Simulation summary

nickel diselenite in C2/c / r²SCAN+U shifted to the HSE06 gap / long-wavelength limit of the optical refractive index n<sub>∞</sub>: 1.99 / optical dielectric constant: 3.97 / RI at 589 nm: 2.04 / Δn (long-wavelength limit): 0.235 / birefringence (λ = 589 nm): 0.264 / constringence: 28
BCsK<sub>2</sub>O<sub>3</sub> in Pmmn / r²SCAN shifted to the HSE06 gap / long-wavelength limit of the optical refractive index n<sub>∞</sub>: 1.64 / optical dielectric constant: 2.69 / RI at 589 nm: 1.66 / Δn (long-wavelength limit): 0.042 / birefringence (λ = 589 nm): 0.046 / constringence: 47
K<sub>2</sub>Pt(H<sub>2</sub>O<sub>2</sub>)(CN)<sub>4</sub> in C2/c / r²SCAN shifted to the HSE06 gap / long-wavelength limit of the optical refractive index n<sub>∞</sub>: 1.79 / optical dielectric constant: 3.20 / RI at 589 nm: 1.98 / Δn (long-wavelength limit): 0.028 / birefringence (λ = 589 nm): 0.464 / direct-transition absorption onset at α = 1 × 10⁴ cm⁻¹: 2.44 eV
Cs<sub>2</sub>I<sub>6</sub>LiRu in P-3m1 / r²SCAN+rVV10 shifted to the HSE06 gap / long-wavelength limit of the optical refractive index n<sub>∞</sub>: 2.13 / optical dielectric constant: 4.54 / RI at 589 nm: 2.29 / Δn (long-wavelength limit): 0.040 / birefringence (λ = 589 nm): 0.184 / direct-transition absorption onset at α = 1 × 10⁴ cm⁻¹: 1.89 eV
CrMoO4 in Cmmm / r²SCAN+U shifted to the HSE06 gap / long-wavelength limit of the optical refractive index n<sub>∞</sub>: 2.60 / optical dielectric constant: 6.77 / RI at 589 nm: 2.83 / Δn (long-wavelength limit): 0.378 / birefringence (λ = 589 nm): 0.560 / direct-transition absorption onset at α = 1 × 10⁴ cm⁻¹: 1.61 eV
Ba<sub>2</sub>EuO<sub>6</sub>Ta in R-3 / r²SCAN shifted to the HSE06 gap / long-wavelength limit of the optical refractive index n<sub>∞</sub>: 1.94 / optical dielectric constant: 3.76 / RI at 589 nm: 1.97 / Δn (long-wavelength limit): 0.005 / birefringence (λ = 589 nm): 0.003 / constringence: 36
Y2OSe2 in Pnma / r²SCAN shifted to the HSE06 gap / long-wavelength limit of the optical refractive index n<sub>∞</sub>: 2.45 / optical dielectric constant: 6.03 / RI at 589 nm: 2.61 / Δn (long-wavelength limit): 0.171 / birefringence (λ = 589 nm): 0.217 / direct-transition absorption onset at α = 1 × 10⁴ cm⁻¹: 3.09 eV
AcMnO<sub>2</sub>S in Cmcm / r²SCAN shifted to the HSE06 gap / long-wavelength limit of the optical refractive index n<sub>∞</sub>: 2.18 / optical dielectric constant: 4.76 / RI at 589 nm: 2.26 / Δn (long-wavelength limit): 0.128 / birefringence (λ = 589 nm): 0.132 / constringence: 21
Fe<sub>2</sub>Nb<sub>2</sub>O<sub>7</sub> in C2/m / r²SCAN+U shifted to the HSE06 gap / long-wavelength limit of the optical refractive index n<sub>∞</sub>: 2.06 / optical dielectric constant: 4.26 / RI at 589 nm: 2.14 / Δn (long-wavelength limit): 0.077 / birefringence (λ = 589 nm): 0.101 / direct-transition absorption onset at α = 1 × 10⁴ cm⁻¹: 2.63 eV
BaCdO<sub>7</sub>V<sub>2</sub> in Pnma / r²SCAN shifted to the HSE06 gap / long-wavelength limit of the optical refractive index n<sub>∞</sub>: 1.99 / optical dielectric constant: 3.95 / RI at 589 nm: 2.04 / Δn (long-wavelength limit): 0.040 / birefringence (λ = 589 nm): 0.048 / constringence: 27
AgInO<sub>5</sub>Se in C2/c / r²SCAN shifted to the HSE06 gap / long-wavelength limit of the optical refractive index n<sub>∞</sub>: 1.90 / optical dielectric constant: 3.59 / RI at 589 nm: 1.95 / Δn (long-wavelength limit): 0.039 / birefringence (λ = 589 nm): 0.043 / direct-transition absorption onset at α = 1 × 10⁴ cm⁻¹: 2.90 eV
Br<sub>6</sub>NpPb in R-3 / r²SCAN+rVV10 shifted to the HSE06 gap / long-wavelength limit of the optical refractive index n<sub>∞</sub>: 2.08 / optical dielectric constant: 4.34 / RI at 589 nm: 2.19 / Δn (long-wavelength limit): 0.002 / birefringence (λ = 589 nm): 0.011 / direct-transition absorption onset at α = 1 × 10⁴ cm⁻¹: 2.71 eV
FGeSr in R-3m / r²SCAN shifted to the HSE06 gap / long-wavelength limit of the optical refractive index n<sub>∞</sub>: 2.95 / optical dielectric constant: 8.67 / RI at 589 nm: 3.49 / Δn (long-wavelength limit): 0.467 / birefringence (λ = 589 nm): 0.827 / direct-transition absorption onset at α = 1 × 10⁴ cm⁻¹: 1.64 eV
LiO<sub>3</sub>RbTi in Cmcm / r²SCAN shifted to the HSE06 gap / long-wavelength limit of the optical refractive index n<sub>∞</sub>: 1.87 / optical dielectric constant: 3.48 / RI at 589 nm: 1.90 / Δn (long-wavelength limit): 0.092 / birefringence (λ = 589 nm): 0.097 / constringence: 36
trirutile-type lithium hexafluoromolybdate(IV) in P4<sub>2</sub>/mnm / r²SCAN+U shifted to the HSE06 gap / long-wavelength limit of the optical refractive index n<sub>∞</sub>: 1.58 / optical dielectric constant: 2.51 / RI at 589 nm: 1.61 / Δn (long-wavelength limit): 0.032 / birefringence (λ = 589 nm): 0.038 / direct-transition absorption onset at α = 1 × 10⁴ cm⁻¹: 5.27 eV
B<sub>2</sub>CuF<sub>8</sub>Rb in R-3 / r²SCAN shifted to the HSE06 gap / long-wavelength limit of the optical refractive index n<sub>∞</sub>: 1.38 / optical dielectric constant: 1.92 / RI at 589 nm: 1.39 / Δn (long-wavelength limit): 0.002 / birefringence (λ = 589 nm): 0.002 / constringence: 110
Ba2LaPaS6 in P21/c / r²SCAN+rVV10 shifted to the HSE06 gap / long-wavelength limit of the optical refractive index n<sub>∞</sub>: 2.33 / optical dielectric constant: 5.44 / RI at 589 nm: 2.47 / Δn (long-wavelength limit): 0.018 / birefringence (λ = 589 nm): 0.023 / constringence: 12
H<sub>24</sub>Li<sub>2</sub>N<sub>8</sub>Te<sub>2</sub> in P-1 / r²SCAN+rVV10 shifted to the HSE06 gap / long-wavelength limit of the optical refractive index n<sub>∞</sub>: 1.79 / optical dielectric constant: 3.20 / RI at 589 nm: 1.86 / Δn (long-wavelength limit): 0.214 / birefringence (λ = 589 nm): 0.265 / direct-transition absorption onset at α = 1 × 10⁴ cm⁻¹: 2.49 eV
Br<sub>2</sub>GeSc<sub>2</sub> in R-3m / r²SCAN+rVV10 shifted to the HSE06 gap / long-wavelength limit of the optical refractive index n<sub>∞</sub>: 3.54 / optical dielectric constant: 12.5 / RI at 589 nm: 2.22 / Δn (long-wavelength limit): 0.986 / birefringence (λ = 589 nm): 2.304 / direct-transition absorption onset at α = 1 × 10⁴ cm⁻¹: 1.06 eV
Cr<sub>2</sub>Na<sub>2</sub>S<sub>6</sub>Sn in C2/m / r²SCAN shifted to the HSE06 gap / long-wavelength limit of the optical refractive index n<sub>∞</sub>: 2.53 / optical dielectric constant: 6.42 / RI at 589 nm: 2.77 / Δn (long-wavelength limit): 0.314 / birefringence (λ = 589 nm): 0.455 / constringence: 6.8
Cu<sub>2</sub>HfSTe<sub>2</sub> in C2/m / r²SCAN shifted to the HSE06 gap / long-wavelength limit of the optical refractive index n<sub>∞</sub>: 3.25 / optical dielectric constant: 10.6 / RI at 589 nm: 3.82 / Δn (long-wavelength limit): 0.307 / birefringence (λ = 589 nm): 0.494 / direct-transition absorption onset at α = 1 × 10⁴ cm⁻¹: 1.21 eV
LiBiHfS4 in Imma / r²SCAN shifted to the HSE06 gap / long-wavelength limit of the optical refractive index n<sub>∞</sub>: 2.73 / optical dielectric constant: 7.46 / RI at 589 nm: 3.04 / Δn (long-wavelength limit): 0.077 / birefringence (λ = 589 nm): 0.148 / direct-transition absorption onset at α = 1 × 10⁴ cm⁻¹: 2.69 eV
C<sub>2</sub>NdO<sub>6</sub>Rb in C2/c / r²SCAN shifted to the HSE06 gap / long-wavelength limit of the optical refractive index n<sub>∞</sub>: 1.64 / optical dielectric constant: 2.69 / RI at 589 nm: 1.66 / Δn (long-wavelength limit): 0.114 / birefringence (λ = 589 nm): 0.119 / constringence: 58
CaMg<sub>2</sub>O<sub>7</sub>Ti<sub>2</sub> in Cmc2<sub>1</sub> / r²SCAN shifted to the HSE06 gap / long-wavelength limit of the optical refractive index n<sub>∞</sub>: 2.10 / optical dielectric constant: 4.43 / RI at 589 nm: 2.17 / Δn (long-wavelength limit): 0.001 / birefringence (λ = 589 nm): 0.005 / constringence: 22
C<sub>2</sub>H<sub>6</sub>BaN<sub>4</sub>O<sub>5</sub> in P2<sub>1</sub>/c / r²SCAN+rVV10 shifted to the HSE06 gap / long-wavelength limit of the optical refractive index n<sub>∞</sub>: 1.65 / optical dielectric constant: 2.73 / RI at 589 nm: 1.67 / Δn (long-wavelength limit): 0.182 / birefringence (λ = 589 nm): 0.196 / constringence: 45
C<sub>2</sub>H<sub>5</sub>BrN<sub>6</sub>PbS in P2<sub>1</sub>/c / r²SCAN shifted to the HSE06 gap + spin-orbit coupling / long-wavelength limit of the optical refractive index n<sub>∞</sub>: 2.00 / optical dielectric constant: 4.01 / RI at 589 nm: 2.08 / Δn (long-wavelength limit): 0.076 / birefringence (λ = 589 nm): 0.088 / constringence: 17
lithium hexafluoroplatinate(IV) in P4<sub>2</sub>/mnm / r²SCAN shifted to the HSE06 gap / long-wavelength limit of the optical refractive index n<sub>∞</sub>: 1.64 / optical dielectric constant: 2.68 / RI at 589 nm: 1.66 / Δn (long-wavelength limit): 0.061 / birefringence (λ = 589 nm): 0.066 / constringence: 46 [experimental value: refractive index 1.61 (single crystal, middle principal value)]
wurtzite gallium arsenide / r²SCAN shifted to the HSE06 gap / long-wavelength limit of the optical refractive index n<sub>∞</sub>: 3.20 / optical dielectric constant: 10.3 / RI at 589 nm: 3.59 / Δn (long-wavelength limit): 0.044 / birefringence (λ = 589 nm): 0.098 / direct-transition absorption onset at α = 1 × 10⁴ cm⁻¹: 1.47 eV [experimental value: GaAs (F-43m): electronic permittivity 10.9 (used at 9-11 um); GaAs (zincblende, F-43m): refractive index 3.3 (300 K)]
B<sub>2</sub>BrCl<sub>5</sub> in Pm / r²SCAN+rVV10 shifted to the HSE06 gap / long-wavelength limit of the optical refractive index n<sub>∞</sub>: 1.68 / optical dielectric constant: 2.84 / RI at 589 nm: 1.71 / Δn (long-wavelength limit): 0.210 / birefringence (λ = 589 nm): 0.228 / constringence: 41
Cr<sub>3</sub>O<sub>8</sub> in Pnnm / r²SCAN+U shifted to the HSE06 gap / long-wavelength limit of the optical refractive index n<sub>∞</sub>: 2.47 / optical dielectric constant: 6.10 / RI at 589 nm: 3.42 / Δn (long-wavelength limit): 0.281 / birefringence (λ = 589 nm): 1.559 / direct-transition absorption onset at α = 1 × 10⁴ cm⁻¹: 1.58 eV
Cs<sub>6</sub>GaK<sub>3</sub>Sb<sub>4</sub> in P6<sub>3</sub>/mmc / r²SCAN+rVV10 shifted to the HSE06 gap / long-wavelength limit of the optical refractive index n<sub>∞</sub>: 2.58 / optical dielectric constant: 6.63 / RI at 589 nm: 3.19 / Δn (long-wavelength limit): 0.369 / birefringence (λ = 589 nm): 0.747 / direct-transition absorption onset at α = 1 × 10⁴ cm⁻¹: 1.71 eV
GeN<sub>3</sub>P in P2<sub>1</sub> / r²SCAN shifted to the HSE06 gap / long-wavelength limit of the optical refractive index n<sub>∞</sub>: 2.03 / optical dielectric constant: 4.10 / RI at 589 nm: 2.06 / Δn (long-wavelength limit): 0.095 / birefringence (λ = 589 nm): 0.107 / constringence: 40